Simulation summary

Q: What does RPBE ΔSCF on r2SCAN+rVV10 geometries give for a surface Ru atom (bonded to O and 9 Ru, and to I of the adsorbate; 1.1 Å below the adsorbate-free surface's top heavy atom; one of 4 alike) beside reacted SiI4 (split into ISi (on O and Ru) and 3 × I (on Ru)) on 0.25 ML O(hcp)/Ru(0001)-(2×2) (θ = 0.99 nm⁻²) (remark: its lab check passed, but had no case like this; other products may be lower)?
A: The Fermi-referenced Ru 3d5/2 XPS binding energy calibrated to a single measured peak is 280.02 eV and the Ru 3d5/2 relative binding energy (substrate line set to zero) is 0.03 eV.